DFT results

## monoclinic CsRb$_3$Cu$_2$As$_2$ (Pm), neutral Rb vacancy (next to 4 As, 2 Cs, 4 Cu and 5 Rb), 32-atom cell, chemical potentials of the pure elements
PET-OMat-S (machine-learned potential) results
defect formation energy: 0.51 eV

## cubic Co$_4$InSe$_8$ (F-43m)
r²SCAN+SOC results
density of states within about 0.4 eV of the Fermi energy: 0.530 states/eV per atom

## RbAlS2 (C2)
DFT-r2SCAN results
length of lattice vector a: 12.40 Å
b-axis lattice constant: 7.212 Å
unit cell dimension c: 5.833 Å
angle β between the conventional lattice vectors a and c: 98.00 °

## tetragonal TiNi$_2$Al$_5$ (I4/mmm), (100) surface, 3.9 Å thick
HSE12s results
calculated E$_{gap}$: 0.00 eV

## Zr2CoGa (P21/m), (100) surface, 10.2 Å film
DFT-r2SCAN results
⟨d$_{NN}$⟩: 2.571 Å
height difference between the highest and lowest nuclei in the film: 7.821 Å
shortest nearest-neighbor distance: 2.526 Å

## SrPtSb2 (Cmcm)
DFT-r2SCAN results
ΔH$_f$: -0.85 eV per atom

## monoclinic BaAg$_2$SiSe$_2$Te$_2$ (C2), neutral antisite Si on the Te sublattice, 32-atom cell, chemical potentials of the pure elements
DFT-PBEsol results
defect formation energy: 1.80 eV

## double perovskite Ca$_2$AlNbO$_6$, (010) surface, 10.8 Å thick
DFT-HSE06 results
electron affinity: 2.44 eV

## Zr3Ni8Al (Cm), neutral Zr vacancy (next to 3 Al, 12 Ni and 1 Zr), 36-atom cell, from the pure elements
DFT-HSE06 results
remark: doubtful: it includes the strain energy of another functional's geometry
defect formation energy: 1.58 eV

## LaCuIn2 (Cmcm)
PET-OMat-S (machine-learned potential) results
ΔH$_f$: -0.38 eV per atom

## β-Li$_3$TaO$_4$, Ta-site Ge, 1 out of 4
DFT (LDA) results
net spin magnetization integrated over the cell: 1 Bohr magnetons
max. atomic spin moment m$_s$: 0.431 Bohr magnetons

## monoclinic Mn$_2$Fe$_3$PtNi$_2$ (Pm), neutral antisite Fe on the Pt sublattice, 32-site supercell
DFT-r2SCAN results
mean outward displacement of first-shell atoms from the defect site: -0.025 Å
largest atomic shift in the host crystal: 0.079 Å

## ZrSi2O6 (C2/c)
DFT-PBEsol results
mean atomic volume: 12.9 Å³/atom

## orthorhombic Y$_2$Au$_3$Zn$_4$Al (C222), Au-site Cu (8-fold site), 1 out of 9
DFT-r2SCAN results
length of lattice vector a: 5.628 Å
b-axis lattice constant: 5.648 Å
unit cell dimension c: 11.74 Å
average distance from the impurity site to the 8 nearest atoms: 2.641 Å
relative change in mean atomic volume: -0.981 %

## trigonal MgCd$_2$S$_3$ (P-3m1)
DFT-PBEsol results
mean atomic volume: 19.0 Å³/atom

## hexagonal Y$_6$AlSb$_2$ (P-62m), neutral C at an interstitial site, 27-site supercell
TM results
density of states within about 0.4 eV of the Fermi energy: 1.170 states/eV per atom